Simulation summary

Q: What does r2SCAN+rVV10 give for the band of the symmetric N-C stretch of CH3 bonded to N (mixed with the rock of CH3 bonded to N; Si-N stretch of N bonded to two C and Si; the higher in wavenumber of 2 such; one mode per cell) at the reacting site after the step O-H* + SiMe2(NMe2)2 → O-SiMe(NMe2)2* + CH4 on amorphous SiO2 with a surface OH density of 4.1 nm⁻² (cell area 1.5 nm²) (remark: such values missed their lab check in r2SCAN+rVV10; one small patch, and a learned potential made the glass; the product may have lower forms)?
A: The harmonic wavenumber is 1025 cm-1 and the harmonic wavenumber with D in place of H is 861 cm-1.